HSE06-D3(BJ)//r2SCAN+rVV10 gives the etch step (*Ge)(*GeH)2Ge• + Br2(g) → (*Ge)(*GeH)2GeBr + Br(g) (the dangling bond taking Br from Br2) on Ge(110), with one H on each top Ge atom (1.36 nm² cell) (remark: not checked against measurements; its electronic state is in doubt; without the halogen atom's spin-orbit coupling) a final-state energy relative to the separated reactants (products still adsorbed) of -1.64 eV.